Calculated properties

When the LaC₂/6H-SiC (0001̄) contact is calculated with r²SCAN, the interface energy is 1.74 J/m².

We ran r²SCAN on the VSi₂/Si (111) contact, with interfacial Mg and found that its interface energy is 1.86 J/m².

We ran r²SCAN on the Rh/Ge (110) contact and found that its interface energy is -1.39 J/m².

When the Sm/AlSb (001) contact is calculated with r²SCAN, the interface energy is -2.56 J/m².

When Hf4CuSi4 on GaAs(001) is calculated with r²SCAN, the interface energy is 0.49 J/m².

We ran r²SCAN on the ScSi/Si (111) contact, with interfacial Ti and found that its interface energy is 0.68 J/m².

We ran r²SCAN on the In/InAlAs₂ (001) contact and found that its interface energy is 0.37 J/m².

When the Ag₃Sb/Cd₂SeTe (110) contact is calculated with r²SCAN, the interface energy is 0.52 J/m².

When the TiB₂/AlGaAs₂ (001) contact is calculated with r²SCAN, the interface energy is 2.25 J/m².

We ran r²SCAN on the NbB₂/AlGaAs₂ (001) contact and found that its interface energy is 1.43 J/m².

We ran r²SCAN on the ZrOs/ZnO (0001̄) contact and found that its interface energy is -1.22 J/m².

When the Zr₅Si₃/ZnO (0001̄) contact is calculated with r²SCAN, the interface energy is -2.89 J/m².

When the Ti₂AlC/c-BN (110) contact is calculated with r²SCAN, the interface energy is 1.70 J/m².

When the VB/4H-SiC (0001̄) contact is calculated with r²SCAN, the interface energy is 3.14 J/m².

When the CaBi₂/GaAs (001) contact is calculated with r²SCAN, the interface energy is -0.35 J/m².

When V3Pt on F-terminated diamond(110) is calculated with r²SCAN, the interface energy is -2.03 J/m².

We ran r²SCAN on the ZrSi₂/Si (001) contact, with interfacial In and found that its interface energy is 1.08 J/m².

When the ErSi/Si (111) contact, with interfacial Ge is calculated with r²SCAN, the interface energy is 0.87 J/m².

When the α-FeSi₂/Si (111) contact, with interfacial Te is calculated with r²SCAN, the interface energy is 1.48 J/m².

When Mo2B on SiGe(110) is calculated with r²SCAN, the interface energy is 1.34 J/m².

When HfNi2Si2 on In2AsP(001) is calculated with r²SCAN, the interface energy is 0.53 J/m².

We ran r²SCAN on Sr on Cd2SeTe(110) and found that its interface energy is -4.01 J/m².

We ran r²SCAN on the TaB₂/ZnO (0001̄) contact and found that its interface energy is -0.85 J/m².

When the Ti₂N/InAlAs₂ (110) contact is calculated with r²SCAN, the interface energy is 1.24 J/m².